HSE06 (relaxed in HSE06) predicts that oxygen vacancy in low-density amorphous InGaZnO4 (5.24 g/cm³) (Fermi energy at EC, chemical potential set by ½O2) (remark: a learned potential made the glass; not checked against measurements) has a SD of E_form over sites (charge state +2) of 0.65 eV and a SD of E_form over sites (charge state 0) of 0.41 eV.